Computed values

r2SCAN predicts that the 14 O atoms (those within 4 Å of the defect) at an O vacancy (charge 0; the missing O was bonded to 1 In, 2 Ga and 1 Zn; nearest metals Ga at 1.8 Å, In at 1.8 Å, Zn at 2.5 Å, Ga at 2.5 Å and Ga at 3.5 Å) in amorphous In-Ga-Zn oxide (In:Ga:Zn = 3:2:1) (remark: not checked against measurements; a learned potential made the glass) has an initial-state contribution to the mean oxygen 1s binding-energy shift from the same atoms in the absence of the defect of 0.11 eV.

r2SCAN gives the 12 O atoms (those within 4 Å of the defect) at interstitial H (charge -1; as H on metal; nearest metals In at 1.8 Å, Zn at 1.9 Å, In at 2.8 Å, Zn at 2.9 Å and In at 2.9 Å) in a-In-Zn-O (cation ratio In:Zn = 5:1) (remark: not checked against measurements; a learned potential made the glass; usually not the lowest form at this charge; without the cell's charged background, about 0.2 eV higher per unit of positive charge) an initial-state contribution to the mean oxygen 1s binding-energy shift from the same atoms in the absence of the defect of -0.15 eV.

r2SCAN gives the 12 non-hydroxyl O atoms (those within 4 Å of the defect) at interstitial H (charge +1; as a hydroxyl; nearest metals Ga at 2.4 Å, Zn at 2.5 Å, Zn at 2.5 Å, Zn at 2.7 Å and Zn at 2.7 Å) in a-Ga-Zn-O (cation ratio Ga:Zn = 1:2) (remark: not checked against measurements; a learned potential made the glass; includes a lasting rearrangement of the glass; without the cell's charged background, about 0.2 eV higher per unit of positive charge) an initial-state contribution to the mean oxygen 1s binding-energy shift from the same atoms in the absence of the defect of -0.04 eV.

r2SCAN gives the 17 O atoms (those within 4 Å of the defect) at an O vacancy holding one H (charge -1; as H on metal; the missing O was bonded to 2 In and 2 Ga; nearest metals In at 1.6 Å, In at 2.1 Å, Ga at 2.2 Å, Ga at 2.3 Å and Zn at 3.4 Å) in amorphous oxide with a metal composition of In:Ga:Zn = 2:3:1 (remark: not checked against measurements; a learned potential made the glass; metals trap two of the electrons, and in HSE06 such forms are almost never as stable as charge +1; without the cell's charged background, about 0.2 eV higher per unit of positive charge) an initial-state contribution to the mean oxygen 1s binding-energy shift from the same atoms in the absence of the defect of -0.06 eV.

r2SCAN gives the 13 O atoms (those within 4 Å of the defect) at interstitial H (charge -1; as H on metal; nearest metals Zn at 1.7 Å, Zn at 1.7 Å, Zn at 2.9 Å, Zn at 3.1 Å and Zn at 3.2 Å) in a-In-Zn-O (cation ratio In:Zn = 1:5) (remark: not checked against measurements; a learned potential made the glass; usually not the lowest form at this charge; without the cell's charged background, about 0.2 eV higher per unit of positive charge) an initial-state contribution to the mean oxygen 1s binding-energy shift from the same atoms in the absence of the defect of -0.08 eV.

r2SCAN predicts that the 11 O atoms (those within 4 Å of the defect) at an O vacancy (charge +2; the missing O was bonded to 3 In; nearest metals In at 2.5 Å, In at 2.6 Å, In at 2.9 Å, Ga at 3.1 Å and In at 3.2 Å) in a-In-Ga-O (cation ratio In:Ga = 3:1) (remark: not checked against measurements; a learned potential made the glass; includes a lasting rearrangement of the glass; without the cell's charged background, about 0.2 eV higher per unit of positive charge) has an initial-state contribution to the mean oxygen 1s binding-energy shift from the same atoms in the absence of the defect of 0.17 eV.